HSE06 run on Mg2Pd8Zn in Cmmm, substitutional Li on the Mg site (Li_Mg), sublattice concentration 1/6 finished: average DOS within approximately ±0.4 eV of the Fermi level = 0.539 states/eV per atom